the transition state of the gas-phase protolysis MoO2(acac)2 + HN(CH3)2 → MoO2(N(CH3)2)(acac) + Hacac (singlet path; Hacac: acetylacetone (enol), acac: acetylacetonate) was studied in ωB97X-D3(BJ), where its Mo-O distance (breaking bond) equals 2.33 Å, its MBO(Mo–O) for the breaking bond equals 0.24, its H-N distance (breaking bond) equals 1.67 Å, its MBO(H–N) for the breaking bond equals 0.15, its length of the developing molybdenum–nitrogen bond equals 2.00 Å and its Mayer bond order of the forming Mo-N bond equals 0.81.

Within B3LYP-D4/C-PCM, TS1 for Mo-O bond breaking between MoO₂(OH) and OMoO₂OH in a MoO₃ cluster model, by aqueous H₂O₂ with its O-O bond kept (3 further explicit waters, etchant at 1 mol/L, a path on which the metal first binds the new group; at this point: Mo-O forms) is found to have a Mo–O_LG distance (LG: leaving group) of 1.881 Å, an absolute value of the imaginary frequency of 74 1/cm, a r(Mo–O, forming) of 3.009 Å and an angle between the incoming and leaving groups at the reaction center of 70 deg.